DFT results

When ThOS (P4/nmm, #129) is calculated with GGA-PBEsol (remark: doubtful), the static dielectric constant is 24.7.
When Be2ZnCdO4 (Pm) (-1.5% uniaxial strain along [100]) is calculated with GGA-PBE (remark: doubtful), the hole mass (harmonic mean over directions) is 0.998 m_e.
We ran GGA-PBE on GeSiO<sub>4</sub> (F-43m, #216) (remark: doubtful) and found that its lattice constant a is 7.724 Å and its mean distance from the Ge site to its 4 nearest neighbours is 1.728 Å.
When B2 NiSi (Pm-3m, #221) is calculated with GGA-PBE, the density of states within about 0.2 eV of the Fermi level is 0.314 states/eV per atom, the mean Fermi velocity is 6.852 10⁵ m/s and the energy relative to the P213 structure is 124.5 meV/atom.
We ran PET-OMat-S (machine-learned potential) on Ti<sub>2</sub>CN (Pmm2, #25) and found that its volume is 10.3 Å³ per atom.
We ran MACE-MPA-0 (machine-learned potential) on SiO<sub>2</sub> (Ama2, #40) ((100) in-plane biaxial strain of -2%) and found that its energy relative to the unstrained cell is 2.460 meV/atom and its mean in-plane stress, positive in tension is -1.287 GPa.
When Zn<sub>5</sub>Se<sub>2</sub>Te<sub>3</sub> (R3m, #160) ((0001) in-plane biaxial strain of -3.6%) is calculated with GGA-PBEsol, the lattice constant a is 4.027 Å, the lattice constant c is 52.25 Å, the density is 5.890 g/cm³, the mean distance to the nearest neighbour is 2.495 Å, the shortest distance from Te to its first shell of neighbours is 2.551 Å and the longest distance from Te to its first shell of neighbours is 2.618 Å.
We ran r2SCAN meta-GGA on InSnTe<sub>2</sub> (P4/mmm, #123) ((001) in-plane biaxial strain of -0.5%) and found that its lattice constant a is 4.443 Å, its lattice constant c is 6.313 Å, its density is 6.512 g/cm³, its mean distance to the nearest neighbour is 3.142 Å, its shortest distance from Te to its first shell of neighbours is 3.142 Å and its longest distance from Te to its first shell of neighbours is 3.157 Å.